crystal	system	theory	remark	result
am-Ga<sub>2</sub>O<sub>3</sub>	O atom (bonded to 3 Ga at 1.86 to 1.94 Å) (the higher in coupling of 2 such), defect-free, melt-quenched sample 4	r²SCAN	such values missed their lab check; a learned potential made the glass	quadrupole coupling C_Q of ¹⁷O 6.52 MHz; field-gradient asymmetry η 0.12
non-crystalline InGaZnO<sub>4</sub> formed by cooling at 3 kelvin per picosecond	O atom (bonded to 2 Ga and 1 Zn; 2.92 Å from the defect) at an O vacancy holding two H (charge +2; as one H on metal and a hydroxyl; the missing O was bonded to 2 In, 1 Ga and 1 Zn; nearest metals Ga at 1.9 Å, Zn at 2.1 Å, In at 2.3 Å, In at 2.5 Å and Zn at 3.3 Å)	HSE06 on r2SCAN geometries	such values missed their lab check; a learned potential made the glass	quadrupole coupling C_Q of ¹⁷O 5.54 MHz